First-principles data

ZnZr<sub>4</sub>Sb(101) in P4/mcc, #124 (8.6 Å film) was studied in SG4, where its electron work function equals 3.5 eV.
A Sn atom occupying an In lattice site (Sn<sub>In</sub>) in InPO<sub>4</sub> in I4<sub>1</sub>/amd, #141 (1 in 6) was studied in r2SCAN (remark: doubtful: the moment doesn't fit the electron count, so bands are partly filled on this k-mesh), where its cell spin magnetic moment equals 0.778 μB and its largest local magnetic moment (spin contribution) equals 0.273 μB.
Al<sub>3</sub>CuNi<sub>3</sub>(11-20) in R3m, #160 (5.3 Å film) was studied in PBEsol, where its electron work function equals 4.4 eV.
Within r2SCAN+rVV10, a Rh atom occupying a Pt lattice site (Rh<sub>Pt</sub>) in PtSe<sub>2</sub> in R-3m, #166 (1 in 8) is found to have a lattice parameter a of 3.714 Å, a c of 32.17 Å, an average bond length at the dopant site (6 nearest neighbors) of 2.487 Å and a change in average atomic volume of -2.834 %.
Ag<sub>2</sub>YBa(110) in P4/mmm, #123 (5.3 Å film) was studied in MS-PBEl, where its electronic DOS in a window of about ±0.2 eV centered on the Fermi energy equals 1.052 states/eV per atom.
Within r2SCAN+D3(BJ), NbW3S8 in Pm is found to have an average interlayer spacing of 6.065 Å.
Within r2SCAN, GaInTi<sub>6</sub>Se in F-43m, #216 is found to have an E<sub>f</sub> of -0.4 eV/atom.
Within LDA, a neutral Mg vacancy (site 2 of 2) in Mg3GeSi4N8 in C2 (32-atom cell, from the pure elements) (remark: doubtful: it includes the strain energy of another functional's geometry) is found to have a defect formation energy of 2.7 eV.
Within HSE06, the (110) surface of AgCu5 in Amm2 (6.7 Å film) (remark: doubtful: it includes the strain energy of another functional's geometry) is found to have a surface formation energy of 1.2 J m⁻².
Within PBEsol, AgCo in P-3m1, #164 is found to have a C<sub>13</sub> of 94.56 GPa, a C<sub>33</sub> of 247.9 GPa, a C<sub>44</sub> of 43.05 GPa, a largest local magnetic moment (spin contribution) of 1.787 μB and a Poisson's ratio (Voigt–Reuss–Hill average) of 0.339.
HfGeSi<sub>2</sub>O<sub>8</sub> in Cmm2, #35 was studied in HSE06, where its calculated energy gap equals 4.7 eV.
Within HSE06, a (100)-oriented slab of AlSc<sub>2</sub>N<sub>3</sub> (about 11 Å thick ({211} on the underlying cubic axes), with In for the outermost Sc) (remark: doubtful: this k-mesh is coarse for a metal) is found to have an electron work function of 5.1 eV.
Sn<sub>2</sub>SiSe<sub>4</sub> in Cm, #8 was studied in HSE06, where its harmonic average of the effective mass of holes over crystal directions equals 0.239 m_0.
Within r2SCAN, HgZn<sub>3</sub>Se<sub>4</sub> in Cm, #8 is found to have a conduction-band effective mass of 0.09 m_0.
Within r2SCAN, SnCa<sub>3</sub>Se<sub>4</sub> in Cmmm, #65 is found to have a lattice parameter a of 8.479 Å, a lattice parameter b of 11.97 Å and a c of 4.223 Å.
Within LDA, Co substituting for Sn in rock-salt SnSe in Fm-3m (1 in 16) (remark: doubtful: it includes the strain energy of another functional's geometry) is found to have an energy of substitution of 3.1 eV.